Q: What does rev-vdW-DF2 give for CHOH on Ru(0001) in the presence of preadsorbed Cp (1.9 × 10¹⁴ cm⁻²) (periodic surface cell of 1.59 square nanometres) (remark: an adsorbed state may be short-lived)?
A: The total net Bader charge summed over the adsorbate atoms is -0.48 e, the change in work function due to adsorption is -0.08 eV and the ω_max of the adsorbate (harmonic) is 3479 cm^-1.

Q: What does rev-vdW-DF2 give for the CCCHCHCHCH ring adsorbed on Rh(111)?
A: The total net Bader charge summed over the adsorbate atoms is -0.28 e, the ΔΦ_ads at an area of 1.01 nm² per adsorbate is -0.72 eV and the ω_max of the adsorbate (harmonic) is 3094 cm^-1.

Q: What does r2SCAN+rVV10 give for HfF4 adsorbed on Mo(110), with half a layer of O in threefold hollows (2×1) (coverage 0.89 per nm², intact)?
A: The q_ads (Bader, net) is -0.08 e and the adsorbate-induced work function change is 0.57 eV.

Q: What does r2SCAN+rVV10 give for CF4 on α-quartz SiO2(0001) with 9.7 geminal silanols per nm² (0.70 intact molecules per nm²)?
A: The q_ads (Bader, net) is -0.01 e and the vacuum level shift ΔE_vac due to adsorption is -0.05 eV.